Computed values

| compound | symmetry | system | theory | remark | result |
|---|---|---|---|---|---|
| In₅Ga₃As₅Sb₃ | No. 160 | +2.4% (0001) biaxial strain | CHGNet 0.3.0+D3(BJ) (machine-learned potential) | doubtful: it relaxed to a cell whose proportions differ from the given one's by over 8% | average volume per atom 28.3 Å³ per atom |
| Rb2TeSeS4 | P1 | - | GGA-PBEsol | doubtful | direction-averaged hole mass m_h (harmonic mean) 1.254 m_0 |
| CO₂ | No. 136 | P = 4 GPa | SOGGA11-X | - | computed band-gap energy 10.26 eV |
| AgCu₄S₄ | No. 164 | - | PET-OMat-S (machine-learned potential) | - | enthalpy of formation -0.16 eV/atom |
| Co₂MgSi | No. 225 | - | vdW-DF | - | enthalpy of formation -0.23 eV/atom |
| Pd₃Zn₂In | No. 123 | -2.4% [100] uniaxial strain | GGA-PBEsol | - | computed band-gap energy 0.00 eV |
| VCr₇ | No. 139 | P = 6 GPa | r2SCAN+rVV10 | - | density of states within about 0.2 eV of the Fermi energy 0.528 states/eV per atom |
| SrHfP₂O₈ | No. 147 | - | GGA-PBEsol | without LO-TO splitting | highest optical phonon frequency at Γ 1181 cm^-1 |
| Ta₂WSi₂C₅ | No. 156 | - | SCAN+rVV10 | - | computed band-gap energy 0.00 eV |
| Sr₃PbSn₂O₉ | No. 164 | - | GGA-PBEsol | - | median optical excitation energy 7.085 eV |
| Zr₂CrMnCo₂ | No. 63 | - | HSEsol | - | density of states within about 0.4 eV of the Fermi energy 0.451 states/eV per atom; spin polarisation near the Fermi level -18.41 %; maximum site-projected spin moment 3.203 μ_B |
| WNb₅Al₂ | No. 115 | cell parameters taken from WMo₅Al₂ | HSE | - | density of states within about 0.2 eV of the Fermi energy 0.844 states/eV per atom |
| BaYAg₄ | No. 216 | - | PET-OMAD-S (machine-learned potential) | - | VRH shear modulus G 14.23 GPa; Hill-averaged Young's modulus 39.54 GPa; single-crystal elastic constant C11 74.68 GPa; single-crystal elastic constant C12 51.79 GPa; single-crystal elastic constant C44 16.46 GPa; Hill-averaged Poisson ratio 0.389 |
| Zr₃Pt₄As₄ | No. 121 | - | HISS | - | electron band mass 0.32 m_0 |
| Ti₄Pt₂Si₃Ge | No. 38 | - | r²SCAN | - | density 8.207 g/cc; mean nearest-neighbour distance 2.453 angstrom; length of lattice vector a 3.827 angstrom; b 8.863 angstrom; lattice constant c 8.812 angstrom; average nearest-neighbor distance at the 4-coordinate Pt site 2.442 angstrom |
| W3MoO12 | Pmm2 | +1% biaxial strain in the (010) plane | GGA-PBEsol | - | computed band-gap energy 0.31 eV |
| Ga₂Al₂N₃P | No. 160 | +1% equibiaxial strain in (0001), other strain components zero | r²SCAN | - | computed band-gap energy 0.00 eV |
| LiAuH₂ | No. 166 | - | GGA-PBEsol | - | VRH shear modulus G 27.51 GPa; Hill-averaged Young's modulus 69.82 GPa; single-crystal elastic constant C11 83.06 GPa; single-crystal elastic constant C12 35.45 GPa; single-crystal elastic constant C13 25.25 GPa |
| HfPt₇ | No. 225 | - | MN12-SX | - | computed band-gap energy 0.00 eV |
| MgIn₂HfO₆ | No. 148 | -1.5% [11̄00] uniaxial strain | HSE | - | computed band-gap energy 4.27 eV |
| Ba₂LuO₃F | No. 129 | - | SevenNet-l3i5 (machine-learned potential) | - | VRH shear modulus G 37.67 GPa; Hill-averaged Young's modulus 97.14 GPa; single-crystal elastic constant C11 137.8 GPa; single-crystal elastic constant C12 50.19 GPa; single-crystal elastic constant C13 50.16 GPa; single-crystal elastic constant C33 117.2 GPa |
| Cr₆SnP | No. 200 | - | MS1 | - | density of states within about 0.2 eV of the Fermi energy 0.837 states/eV per atom |
| In6NSb2PAs2 | Cm | +2.4% biaxial strain in the (001) plane, other dimensions held | HSE | - | computed band-gap energy 0.00 eV |
| Na₂RbAsF₆ | No. 225 | - | LAK | - | average volume per atom 19.7 Å³ per atom |